DFT results

low-density amorphous structure of InGaZnO$_{4}$ at 4.75 grams per cubic centimetre, O atom (bonded to 1 In and 2 Ga; 3.25 Å from the defect) at interstitial H (charge +1; as a hydroxyl; nearest metals Ga at 2.5 Å, Ga at 2.7 Å, In at 2.8 Å, Ga at 3.3 Å and Ga at 3.9 Å)
functional: DFT (r2SCAN)
remark: such values missed their lab check; a learned potential made the glass; includes a lasting rearrangement of the glass
¹⁷O NMR quadrupolar coupling parameter C_Q: 4.85 MHz
electric field gradient asymmetry parameter: 0.11

the aqueous cleavage of the W-O bond of WO2(OH)-OWO2OH (a cluster model of WO3) by H2SO4, 3 further explicit waters, etchant at 1 mol/L, its parts already together, an alternative to the lowest path found, a path on which the metal first binds the new group
functional: r2SCAN-D4/SMD//B3LYP-D4
remark: this method missed its lab check; rough, as a constrained structure stands in for a saddle; the metal has fewer neighbors than in many solids, so may react far more easily than its film; the metal may hold too few waters; ωB97M-V's barriers on metals are below measured ones; forms with a further bridge, which can be much lower, were left out
Gibbs free energy of activation ΔG‡ at 25 °C for the greatest climb from the reactants or any previously reached minimum: 51.6 kJ mol⁻¹